Computed values

LiSr2AgH6 (space group P4/mmm); DFT (r2SCAN); net magnetic moment 0.00 μB/atom